Simulation summary

At the TASK level, O vacancy with added H near the amorphous HfO<sub>2</sub>/amorphous SiO<sub>2</sub> interface (0.3 Å into the amorphous HfO2 from interface 1) (remark: one site in one model; a metastable level in HSE06; its depth differs with its charge; the same calculation in HSE06 missed its lab check) shows a Fermi level above the amorphous HfO<sub>2</sub> VBM at which charge states 0 and -1 have equal formation energy of 2.77 eV.